Sc4Sb2AsTe [No. 65], in the Sc4Bi2AsTe lattice by optB88-vdW → density of states within about 0.2 eV of the Fermi level 0.372 states/eV per atom